DFT results

Task: estimate the r²SCAN result for intermetallic NiPd$_{12}$Al$_3$ (P4/mmm, No. 123).
Answer: volume 14.4 Å³/atom

Task: estimate the r²SCAN result for the magnesium scandium fluoride MgSc$_2$F$_8$ (C2/m, No. 12).
Answer: volume 11.8 Å³/atom

Q: What does r²SCAN give for the scandium ruthenium telluride Sc$_6$RuTe$_2$ (P$\bar{6}$2m, No. 189)?
A: The volume is 22.1 Å³/atom.

Task: estimate the r2SCAN+rVV10 result for the potassium lanthanum protactinium sulfide K$_2$La$_2$PaS$_6$ (C2/m, No. 12).
Answer: volume 30.5 Å³/atom

Q: What does r2SCAN+rVV10 give for Sb$_4$PTe$_7$ (P$\bar{3}$m1, No. 164)?
A: The volume is 31.0 Å³/atom.

Q: What does r2SCAN+rVV10 give for AgZnTe2 (I-42d)?
A: The volume is 29.2 Å³/atom.

Task: estimate the r²SCAN result for BiAlO3 (Pnma).
Answer: volume 10.8 Å³/atom

Q: What does r²SCAN give for Sc$_6$AsSe$_5$ (C2/m, No. 12)?
A: The volume is 20.5 Å³/atom.

Task: estimate the r²SCAN result for intermetallic Ca$_2$In$_3$Ga (P3m1, No. 156).
Answer: volume 25.6 Å³/atom

Q: What does r²SCAN give for MnZnAl2 (I-4m2)?
A: The volume is 14.0 Å³/atom.

Q: What does r²SCAN give for intermetallic TiTa$_3$Fe$_4$ (P4/mmm, No. 123)?
A: The volume is 14.1 Å³/atom.

Task: estimate the r²SCAN result for Zr2Rh3Pd3 (Pmmm).
Answer: volume 15.6 Å³/atom

Task: estimate the r²SCAN result for Np(OH)$_2$Cl (P2$_1$/m, No. 11).
Answer: volume 12.8 Å³/atom

Q: What does r²SCAN give for the rubidium cerium neptunium nitride Rb$_2$CeNpN$_4$ (P2/m, No. 10)?
A: The volume is 18.3 Å³/atom.

Task: estimate the r²SCAN result for Ti4Mn2Ga3C3 (C2/c).
Answer: volume 12.9 Å³/atom

Q: What does r²SCAN give for LiTlTiF6 (P312)?
A: The volume is 15.8 Å³/atom.